DFT results

Formula & Space group & Method & Remark & Alloy formation enthalpy from the P4mm parent compounds Sn$_{4}$SSe$_{2}$Te and Ge$_{4}$SSe$_{2}$Te [meV atom⁻¹] \\
\hline
Sn$_{7}$GeS$_{2}$Se$_{4}$Te$_{2}$ & No. 107 & HSE06 hybrid DFT & doubtful: it includes the strain energy of another functional's geometry & -1.330 \\
SnGe$_{7}$S$_{2}$Se$_{4}$Te$_{2}$ & No. 107 & DFT-LDA & doubtful: it includes the strain energy of another functional's geometry & -2.382 \\